First-principles data

Calculations on RhCu2Ag in P2/m, no. 10 with LDA (remark: doubtful: it includes the strain energy of another functional's geometry) yield an alloy formation enthalpy from the Cmmm parent compounds RhCu3 and RhAg3 of 81.86 meV per atom.
Calculations on a neutral N interstitial in Sc3AlIn2N6 in P31m (36-atom cell) with RPBE yield a M_tot per cell of 1 Bohr magnetons and a largest atomic spin magnetic moment of 0.287 Bohr magnetons.
Calculations on a thin (11-20)-oriented layer of Ta2BP (~8 Å thick, indexed on the ordered crystal's axes) with WC yield a density of states within about 0.2 eV of the Fermi energy of 0.558 states/eV per atom.
Experimentally, NbC (Fm-3m) has a mean surface energy of 2.35 J/m². Calculations on the (001) surface of cubic niobium carbide (thickness t = 9.0 Å) with PBE yield a surface formation energy of 1.42 J/m^2.
With PBEsol, we obtain for YScIn2N4 in Pmm2, no. 25 a volume per atom of 12.7 Å³ per atom.
In the lab, MoTe2 (P63/mmc) shows an ionisation energy of 4.9 eV ((0001) face, photoemission). With r2SCAN+rVV10, we obtain for a two-dimensional structure of 2H-molybdenum ditelluride (thickness 1 layer) a valence band maximum below the vacuum level of 5.08 eV.
With PBEsol, we obtain for AlGa3N4 in Cm a cell length a of 11.65 angstrom, a lattice constant b of 3.164 angstrom, a unit-cell parameter c of 5.476 angstrom, a ρ of 5.446 g/cc, a mean NN distance of 1.919 angstrom and a lattice parameter β (conventional cell) of 118.0 degrees.
With optB86b-vdW, we obtain for a neutral vacant Te site (site 1 of 7) in ordered W0.25Mo0.75Se0.25Te1.75 in P3m1, no. 156 (supercell of 36 atoms) a M_tot per cell of 1.951 Bohr magnetons and a largest atomic spin magnetic moment of 0.621 Bohr magnetons.
With PBEsol, we obtain for the (100) surface of FeCoNi in I4mm, no. 107 (thickness t = 3.7 Å) a net magnetization of 1.76 Bohr magnetons per atom.
With HSE06, we obtain for a thin (010)-oriented layer of ordered Sr0.5Ca0.5H2 (thickness t ≈ 14 Å (ordered-cell indices), Br substitution at the outermost H sites) a computed minimum direct band gap of 4.375 eV.
Calculations on the (100) surface of RuPdNiSi6 in I4mm, no. 107 (thickness t = 5.9 Å) with PBEsol yield a work function of 4.85 eV.
With PBE, we obtain for a neutral vacant N site in osbornite (titanium nitride) (supercell of 32 atoms) a density of states within about 0.4 eV of the Fermi energy of 0.433 states/eV per atom.
With PBEsol, we obtain for the (010) surface of SnSi2Ge3 in Imm2, no. 44 (6.1-Å-thick slab passivated with hydrogen) a valence band maximum below the vacuum level of 4.27 eV.
With PBE, we obtain for ordered Hf0.75Zr0.25 in P-6m2, no. 187 a cell length a of 3.212 angstrom, a unit-cell parameter c of 10.18 angstrom, a ρ of 11.44 g/cc, a mean NN distance of 3.141 angstrom and a smallest interatomic separation of 3.132 angstrom.
Calculations on the (311) surface of silicon-I (9.8-Å-thick slab passivated with hydrogen) with rSCAN yield an E_vac − E_CBM of 3.68 eV.
With PET-OMat-S (machine-learned potential), we obtain for the (110) surface of rocksalt scandium monosulfide (thickness t = 10.9 Å) a surface formation energy of 0.93 J/m^2.
Calculations on a neutral Ti vacancy in ZrTiN in Pmn21 (24-atom cell, from the pure elements) with r²SCAN yield a defect formation energy of 3.77 eV.
With MACE-MPA-0 (machine-learned potential), we obtain for the (100) surface of ordered W0.5Mo0.5Si2 in C2/m, no. 12 (thickness t = 15.6 Å) a surface formation energy of 2.22 J/m^2.
Calculations on Pd6SiGe2 in P-6, no. 174 with r²SCAN (remark: doubtful: it includes the strain energy of another functional's geometry) yield an alloy formation enthalpy from the P-62m parent compounds Pd2Si and Pd2Ge of 4.286 meV per atom.
Calculations on ordered InSb0.5As0.5 in P-4m2, no. 115 with PET-OMat-S (machine-learned potential) yield a G_VRH of 21.15 GPa, a modulus of elasticity (Hill average) of 54.64 GPa, an alloy formation enthalpy from the F-43m parent compounds InAs and InSb of 16.17 meV per atom, a VRH Poisson's ratio of 0.292, a polycrystalline longitudinal elastic wave velocity v_l of 3.665 km s⁻¹ and an isotropic aggregate V_S of 1.987 km s⁻¹.
With PBEsol, we obtain for Al2CS in R3m, no. 160 a computed E_g of 0.76 eV.
Calculations on AgCu2Sn in Cmcm, no. 63 with PBE (remark: doubtful) yield a density of states within about 0.2 eV of the Fermi energy of 0.276 states/eV per atom.
With PBE, we obtain for the (010) surface of FeCo2Pt3 in C2/m, no. 12 (thickness t = 5.7 Å) a work function of 5.04 eV.
With LDA, we obtain for Sb substituting for Ge in GeCSi6 in R3 (1 in 4) (remark: doubtful) a density of states within about 0.4 eV of the Fermi energy of 0.211 states/eV per atom.